First-principles data

ωB97X-D3(BJ) predicts that gaseous SnMe3(acac) (name: (acetylacetonato)trimethyltin) has a zero-point energy correction of 6.038 eV.

ωB97X-D3(BJ) gives gaseous TiO(OH)2⁺ (doublet, cation of: dihydroxooxotitanium) a zero-point energy correction of 0.774 eV, a lowest harmonic frequency of 120 cm^-1 and a maximum harmonic vibrational wavenumber of 3847 cm^-1.

ωB97X-D3(BJ) gives gaseous CuH(vtms) (name: hydrido(vinyltrimethylsilane)copper) a zero-point energy correction of 4.400 eV.

ωB97X-D3(BJ) gives gaseous Ni(allyl)2 (name: bis(allyl)nickel) a zero-point energy correction of 3.872 eV.

ωB97X-D3(BJ) gives gaseous HfCl2Br⁻ (singlet, anion of: bromodichlorohafnium) a zero-point energy correction of 0.064 eV.

ωB97X-D3(BJ) predicts that gaseous Rh(PF3)3⁻ (singlet, anion of: tris(trifluorophosphine)rhodium) has a zero-point energy correction of 0.817 eV.

ωB97X-D3(BJ) predicts that gaseous SnH3(iPr)⁺ (doublet, in loosely held pieces, cation of: trihydrido(isopropyl)tin) has a zero-point energy correction of 3.039 eV.

ωB97X-D3(BJ) predicts that gaseous SnMe3(OPh)⁻ (doublet, anion of: trimethyl(phenoxo)tin) has a zero-point energy correction of 5.433 eV.

ωB97X-D3(BJ) gives gaseous Ga(NEt2)2⁻ (singlet, anion of: bis(diethylamido)gallium) a zero-point energy correction of 7.512 eV.